Interstitial C in gamma-InSe (R3m) was studied in r2SCAN+rVV10 (remark: the spin is unsure; a lower state may be missing), where its unpaired-electron count n_unp at a net charge of -1 equals 1, its on-site magnetic moment of C in the +1 charge state, integrated over the PAW sphere equals 0.13 μB and its on-site magnetic moment of C in the -1 charge state, integrated over the PAW sphere equals 0.07 μB.
Within RPBE//rev-vdW-DF2, *HCHO → *HCO + *H on Mo(110) predosed with chlorine to 8.9 atoms nm⁻² (periodic surface cell of 1.12 square nanometres) (remark: not checked against measurements; the layer rearranges into a higher form than its reference, and a lower one may exist) is found to have an energy of reaction with all species adsorbed separately of 0.04 eV.
Within ωB97X-D3(BJ), the gas-phase protolysis NbH2Cl3 + H2 → NbH3Cl2 + HCl is found to have an activation entropy at 298 K and 1 bar relative to the separated reactants on the singlet surface of -124.6 J/(mol K) and a zero-point energy of the singlet transition state relative to the separated reactants of 10.3 kJ/mol.
A C atom (in C6H14NSi; bonded to 3 H and C; one of 4 alike) of reacted SiH3(NiPr2) (split into C6H14NSi (on Pt) and 3 × H (on Pt)) on bare Pt(111) (coverage 0.94 per nm²) was studied in RPBE ΔSCF on r2SCAN+rVV10 geometries (remark: its lab check passed, but had no case like this; other products may be lower), where its C 1s binding energy (referenced to the Fermi level, calibrated to one measured line) equals 284.41 eV.
Within DD-RSH-CAM, Mn on Al's site in Ga7AlAs8 (F-43m) (an ordered alloy) is found to have a nearest-neighbour Mn–As distance, charge state 0 of 2.52 angstrom, an off-center distance of the Mn dopant, charge state 0 of 0.03 angstrom, a nearest-neighbour Mn–As distance, charge state -1 of 2.53 angstrom and an off-center distance of the Mn dopant, charge state -1 of 0.03 angstrom.
A surface O atom (bonded to 5 Mg, and to Si of the adsorbate; 0.2 Å above the adsorbate-free surface's top heavy atom) beside intact adsorbed SiH2(NHtBu)2 on bare MgO(100) (coverage 0.71 per nm²) was studied in r2SCAN+rVV10, where its shortest O–Mg bond equals 2.20 angstrom, its max. O-Mg bond distance equals 2.29 angstrom and its O–Si bond length to the adsorbate equals 1.72 angstrom.
the reaction Rh(EtCp)(cod)* → Rh(cyclo[CCH2CH2CHCHCH2CH2CH])(EtCp)* + H* on Rh(211) precovered with 7.9 NH per nm² (1.78 nm² cell, cod: 1,5-cyclooctadiene) was studied in r2SCAN+rVV10//rev-vdW-DF2 (remark: the same calculation in rev-vdW-DF2 missed its lab check on clean surfaces' barriers; any barrier to entering the layer is left out; the slab's lower magnetic state isn't used), where its ETS relative to the gas-phase reactant equals -0.66 eV.
Within DFT (r2SCAN), an O atom (bonded to 1 In and 3 Zn; 3.07 Å from the defect) at an O vacancy (charge 0; the missing O was bonded to 2 In and 2 Zn; nearest metals In at 1.7 Å, Zn at 1.9 Å, Zn at 2.1 Å, In at 2.9 Å and Zn at 3.2 Å) in In-Zn-O in the amorphous phase (In:Zn at. ratio 1:5) (remark: such values missed their lab check; a learned potential made the glass; it may ionize in a larger cell) is found to have a nuclear quadrupole coupling constant C_Q of ¹⁷O of -1.60 MHz and an asymmetry parameter η of the electric field gradient tensor of 0.75.